## WTaS₂Se₂, 2D form
DFT-PBEsol results
electronic DOS in a window of about ±0.2 eV centered on the Fermi energy: 0.561 states/eV per atom

## ordered TiSi₀.₅Ge₁.₅ (#5), +0.5% strain applied along the [001] axis
DFT-PBEsol results
electronic DOS in a window of about ±0.2 eV centered on the Fermi energy: 0.370 states/eV per atom

## Mo₂VTaSe₈, 2D form
DFT-r2SCAN results
electronic DOS in a window of about ±0.2 eV centered on the Fermi energy: 0.265 states/eV per atom
electron spin polarization in an energy window around E_F: -33.51 %
highest spin moment of any atom: 1.036 Bohr magnetons

## SbBN₂ (#59)
LAK results
electronic DOS in a window of about ±0.2 eV centered on the Fermi energy: 0.207 states/eV per atom

## Al₄Cu₂W₃ (#21)
DFT-PBEsol results
electronic DOS in a window of about ±0.2 eV centered on the Fermi energy: 0.750 states/eV per atom

## CuY₂O₄ (#139), under 8 GPa pressure
DFT-PBE results
remark: doubtful
electronic DOS in a window of about ±0.2 eV centered on the Fermi energy: 0.098 states/eV per atom

## NbScN₂I₂ (#187), -1.5% strain applied along the [0001] axis
DFT-PBE results
electronic DOS in a window of about ±0.2 eV centered on the Fermi energy: 0.580 states/eV per atom

## TaN (#194), -1% equibiaxial strain in (112̄0)
RPBE results
electronic DOS in a window of about ±0.2 eV centered on the Fermi energy: 0.164 states/eV per atom
mean Fermi velocity ⟨v_F⟩: 4.244 10⁵ m/s

## Ru₂CB (#166)
DFT-PBE results
electronic DOS in a window of about ±0.2 eV centered on the Fermi energy: 0.479 states/eV per atom
mean Fermi velocity ⟨v_F⟩: 4.454 10⁵ m/s

## AgCu₂F₃ (#164)
DFT-PBE results
remark: doubtful
electronic DOS in a window of about ±0.2 eV centered on the Fermi energy: 0.675 states/eV per atom

## SnIn₃Ag₃Sb (#25), -2.4% strain applied along the [010] axis
DFT-PBEsol results
electronic DOS in a window of about ±0.2 eV centered on the Fermi energy: 0.362 states/eV per atom
axial stress under uniaxial loading (tensile positive): -1.814 GPa

## rock-salt MnS, +2.4% equibiaxial strain in (001)
rev-vdW-DF2 results
remark: not the ground state
electronic DOS in a window of about ±0.2 eV centered on the Fermi energy: 0.584 states/eV per atom
mean Fermi velocity ⟨v_F⟩: 5.258 10⁵ m/s
electron spin polarization in an energy window around E_F: -12.84 %
highest spin moment of any atom: 4.003 Bohr magnetons
strain energy: 8.867 meV atom⁻¹
mean in-plane stress σ_∥ (positive = tensile): 3.452 GPa
experiment: unstrained MnS (α, Fm-3m): ordered moment = 5 μB (for Mn, low temperature, neutron diffraction)

## NbOSe (Cmmm)
WC results
electronic DOS in a window of about ±0.2 eV centered on the Fermi energy: 0.546 states/eV per atom

## PtOTe (#156)
DFT-r2SCAN results
remark: doubtful
electronic DOS in a window of about ±0.2 eV centered on the Fermi energy: 0.084 states/eV per atom

## 1T-TiSe2 (P-3m1), -0.75% biaxial strain in the (0001) plane
PBE+D3(BJ) results
electronic DOS in a window of about ±0.2 eV centered on the Fermi energy: 0.318 states/eV per atom
mean Fermi velocity ⟨v_F⟩: 4.358 10⁵ m/s
strain energy: 1.151 meV atom⁻¹
mean in-plane stress σ_∥ (positive = tensile): -1.018 GPa

## PdRuFe₂ (#123)
DFT (LDA) results
remark: not the ground state
electronic DOS in a window of about ±0.2 eV centered on the Fermi energy: 1.119 states/eV per atom
mean Fermi velocity ⟨v_F⟩: 2.949 10⁵ m/s
electron spin polarization in an energy window around E_F: 0.64 %
highest spin moment of any atom: 2.341 Bohr magnetons

## ordered TaAs₀.₅P₀.₅ (#187), +3% strain applied along the [112̄0] axis
DFT-r2SCAN results
electronic DOS in a window of about ±0.2 eV centered on the Fermi energy: 0.144 states/eV per atom
strain energy: 9.298 meV atom⁻¹
axial stress under uniaxial loading (tensile positive): 5.942 GPa

## SnCu₂Ag (#6)
DFT-PBE results
electronic DOS in a window of about ±0.2 eV centered on the Fermi energy: 0.261 states/eV per atom

## FeMnCr₂ (#123)
WC results
electronic DOS in a window of about ±0.2 eV centered on the Fermi energy: 2.390 states/eV per atom
highest spin moment of any atom: 0.000 Bohr magnetons

## VWS₄ (#187), -0.5% strain applied along the [11̄00] axis
PBE+D3(BJ) results
electronic DOS in a window of about ±0.2 eV centered on the Fermi energy: 0.310 states/eV per atom
electron spin polarization in an energy window around E_F: -35.52 %
highest spin moment of any atom: 0.684 Bohr magnetons
strain energy: 0.313 meV atom⁻¹
axial stress under uniaxial loading (tensile positive): -1.046 GPa

## HfTiSi2 (Amm2), on the lattice of HfTiGe2
DFT-PBE results
electronic DOS in a window of about ±0.2 eV centered on the Fermi energy: 0.521 states/eV per atom
mean Fermi velocity ⟨v_F⟩: 3.993 10⁵ m/s

## Pd3Ta (I4/mmm), on the lattice of Pd3Cu
DFT-PBEsol results
electronic DOS in a window of about ±0.2 eV centered on the Fermi energy: 0.329 states/eV per atom
mean Fermi velocity ⟨v_F⟩: 5.634 10⁵ m/s
G_VRH: 132.6 GPa
Young's modulus E in the Hill approximation: 352.3 GPa
C11: 447.0 GPa
C12: 298.1 GPa

## PdAl (R-3m)
DFT-PBEsol results
electronic DOS in a window of about ±0.2 eV centered on the Fermi energy: 0.274 states/eV per atom
mean Fermi velocity ⟨v_F⟩: 9.675 10⁵ m/s
G_VRH: 58.18 GPa
Young's modulus E in the Hill approximation: 155.4 GPa
C11: 223.1 GPa
C12: 114.4 GPa

## Cs-I
DFT-PBEsol results
electronic DOS in a window of about ±0.2 eV centered on the Fermi energy: 1.274 states/eV per atom
mean Fermi velocity ⟨v_F⟩: 5.332 10⁵ m/s

## SrSnNbTiO6 (F-43m)
DFT-PBEsol results
electronic DOS in a window of about ±0.2 eV centered on the Fermi energy: 0.269 states/eV per atom

## Sn₈AuPd (#21)
DFT-PBEsol results
remark: doubtful
electronic DOS in a window of about ±0.2 eV centered on the Fermi energy: 0.443 states/eV per atom

## MoWO₅ (#38), +1.2% equibiaxial strain in (001)
DFT (LDA) results
electronic DOS in a window of about ±0.2 eV centered on the Fermi energy: 0.318 states/eV per atom
strain energy: 6.856 meV atom⁻¹
mean in-plane stress σ_∥ (positive = tensile): 6.843 GPa

## Al₃Co (#123)
WC results
electronic DOS in a window of about ±0.2 eV centered on the Fermi energy: 0.379 states/eV per atom
mean Fermi velocity ⟨v_F⟩: 4.929 10⁵ m/s

## NiAg3 (Pm-3m)
LAK results
remark: doubtful
electronic DOS in a window of about ±0.2 eV centered on the Fermi energy: 0.503 states/eV per atom

## α-NiS (#194), shear strain of +3.6% between the [112̄0] and [11̄00] directions
BLYP results
electronic DOS in a window of about ±0.2 eV centered on the Fermi energy: 0.707 states/eV per atom
mean Fermi velocity ⟨v_F⟩: 3.033 10⁵ m/s
strain energy: 0.493 meV atom⁻¹
tangential stress: 0.334 GPa

## NaS (Pm-3m)
DFT-PBE results
electronic DOS in a window of about ±0.2 eV centered on the Fermi energy: 0.935 states/eV per atom
mean Fermi velocity ⟨v_F⟩: 4.789 10⁵ m/s
energy relative to the P63/mmc phase: 381.0 meV atom⁻¹

## CsCl-type RuHf
LDA (VWN) results
electronic DOS in a window of about ±0.2 eV centered on the Fermi energy: 0.240 states/eV per atom
mean Fermi velocity ⟨v_F⟩: 7.151 10⁵ m/s
isotropically averaged Drude plasma energy: 4.486 eV
direction-averaged ρλ: 20.61 10⁻¹⁶ Ω m²